At the r2SCAN+rVV10//rev-vdW-DF2 level, the reaction MoH2Cp2* + H* → MoHCp2* + H2* on Mo(110) precovered with 11.4 H per nm² (1.75 nm² cell) (remark: the same calculation in rev-vdW-DF2 missed its lab check on clean surfaces' barriers; the barrier may be far too high, as the path may not begin at the reactant's lowest pose; the clean surface was searched harder than the layer; the clean surface's cell may differ in width; the clean surface's value is doubtful) shows an energy of the transition state less that on the clean surface, both relative to the gas of 1.47 eV. At the r2SCAN+rVV10//rev-vdW-DF2 level, the reaction Ir(EtCp)(chd)* + O* → Ir(cyclo[CH2CHCHCHCHCH])(EtCp)* + OH* on Ir(211) precovered with 7.7 O per nm² (1.82 nm² cell, chd: 1,3-cyclohexadiene) (remark: the same calculation in rev-vdW-DF2 missed its lab check on clean surfaces' barriers; the clean surface's cell may differ in width; it binds differently on the clean surface) shows an energy of the transition state less that on the clean surface, both relative to the gas of 3.48 eV. According to optB88-vdW//rev-vdW-DF2, the reaction Rh(acac)(CO)$_{2}$* → Rh(acac)(CO)* + CO* on Rh(211) precovered with 7.9 NH per nm² (1.78 nm² cell, acac: acetylacetonate) (remark: the same calculation in rev-vdW-DF2 missed its lab check on clean surfaces' barriers; the barrier may be too high, as the path starts above the reactants' lowest state; the layer rearranges into a higher form than its reference, and a lower one may exist; it binds differently on the clean surface) has an energy of the transition state less that on the clean surface, both relative to the gas of 2.37 eV. According to r2SCAN+rVV10//rev-vdW-DF2, the reaction SiH3CH3* → SiH2CH3* + H* on Co/Si-terminated CoSi(100) precovered with 1.9 (Cp) per nm² (1.56 nm² cell) (remark: the same calculation in rev-vdW-DF2 missed its lab check on clean surfaces' barriers; the slab's lower magnetic state isn't used; the clean surface's cell may differ in width) has an energy of the transition state less that on the clean surface, both relative to the gas of -0.03 eV. According to rev-vdW-DF2, the reaction Si2Cl6* → 2 SiCl3* on Ni/Si-terminated NiSi(111) precovered with 1.9 Me-amd per nm² (1.54 nm² cell, Me-amd: N,N'-dimethylacetamidinate) (remark: this method missed its lab check on clean surfaces' barriers; the search may have missed a lower arrangement of the layer; only an estimate, as no saddle converged; the clean surface's cell may differ in width; the clean surface's value is doubtful) has an energy of the transition state less that on the clean surface, both relative to the gas of -0.15 eV. At the optB88-vdW//rev-vdW-DF2 level, the reaction Ti(N(CH3)2)3(Cp)* → Ti(N(CH3)2)3* + (Cp)* on Si-terminated C54-TiSi2(111) precovered with 7.7 CH3 per nm² (1.82 nm² cell) (remark: the same calculation in rev-vdW-DF2 missed its lab check on clean surfaces' barriers; the surface itself rearranges; only an estimate, as no saddle converged; it binds differently on the clean surface) shows an energy of the transition state less that on the clean surface, both relative to the gas of 1.43 eV. At the RPBE//rev-vdW-DF2 level, the reaction HCOOH* → CHOH* + O* on Ru(0001) precovered with 1.3 cod per nm² (1.59 nm² cell, cod: 1,5-cyclooctadiene) (remark: the clean surface's cell may differ in width) shows an energy of the transition state less that on the clean surface, both relative to the gas of 0.12 eV. According to rev-vdW-DF2, the surface reaction MoOCl_ad → MoO_ad + Cl_ad on Si-terminated Mo$_{3}$Si(110) in the presence of 11.8 coadsorbed O per nm² (1.35 nm² cell) (remark: this method missed its lab check on clean surfaces' barriers; the layer has a lower arrangement that the search missed; the barrier may be too high, as the path starts above the reactants' lowest state; the surface itself rearranges; the layer rearranges into a higher form than its reference, and a lower one may exist) has an energy of the transition state less that on the clean surface, both relative to the gas of 1.16 eV. At the optB88-vdW//rev-vdW-DF2 level, the reaction Rh(CH2CHCH2)(CO)2* → Rh(CO)2* + CH2CHCH2* on Si-terminated MnP-type RhSi(011) (axes b < a < c) precovered with 7.6 I per nm² (1.58 nm² cell) (remark: the same calculation in rev-vdW-DF2 missed its lab check on clean surfaces' barriers; the surface itself rearranges; the layer rearranges into a higher form than its reference, and a lower one may exist; only an estimate, as no saddle converged; it binds differently on the clean surface) shows an energy of the transition state less that on the clean surface, both relative to the gas of 4.53 eV.